Computed values

formula & system & theory & remark & activation energy for diffusion, from the most stable site to the top of the easiest path through the glass [eV] \\
\hline
amorphous SiBCN network in which 8% of the atoms are hydrogen (simulation cell Si28B24N54C8H10) & one Xe atom, at one cell's bottleneck, in a ring of 8 Si, 3 B and 11 N atoms, centred 1.71 Å from the nearest atom of the undisturbed glass, closest contact Xe to H 2.51 Å & r2SCAN+rVV10 & not checked against measurements; the glass is a bond-switching model; counted from a lower form of the glass & 3.51 \\
a-Al2SiO5 & one Ne atom, at one cell's bottleneck, in a ring of 4 Al, 2 Si and 6 O atoms, centred 1.43 Å from the nearest atom of the undisturbed glass, closest contact Ne to O 2.23 Å & r2SCAN on r2SCAN+rVV10 geometries & not checked against measurements; a learned potential made the glass; counted from a lower form of the glass & 1.85 \\
amorphous Y2O3 & one N2 molecule, at one cell's bottleneck, in a ring of 4 Y and 4 O atoms, centred 1.33 Å from the nearest atom of the undisturbed glass, closest contact N to O 2.00 Å & rev-vdW-DF2 on r2SCAN+rVV10 geometries & not checked against measurements; a learned potential made the glass; bonds of the glass change; the gas is partly an ion, which semilocal DFT favours; a lower path may be missing; counted from a lower form of the glass & 3.16 \\